{"compound": "cubic Al", "space_group": "Fm-3m", "system": "interstitial H paired with Si substituting for Al, 108-site supercell, pair separation 3.26 Å, 2 common host neighbors, H coordinated by 4 Al", "method": "r²SCAN", "change in the relaxation volume on pairing [Å³]": 0.1, "largest displacement of a host atom [Å]": 0.13, "Bader charge of Si [e]": -1.65, "shortest Si-Al distance [Å]": 2.78, "displacement of Si off the lattice site [Å]": 0.03, "Bader charge of H [e]": -1.17}
{"compound": "cubic Cu", "space_group": "Fm-3m", "system": "substitutional Cl-F pair (both on Cu sites), 2.83 Å pair in a 108-site cell, parent sites 3.57 Å apart, 4 host atoms common to both first shells", "method": "r²SCAN", "change in the relaxation volume on pairing [Å³]": 0.8, "largest displacement of a host atom [Å]": 0.14, "Bader charge of Cl [e]": -0.61, "shortest Cl-Cu distance [Å]": 2.61, "displacement of Cl off the lattice site [Å]": 0.06, "Bader charge of F [e]": -0.76}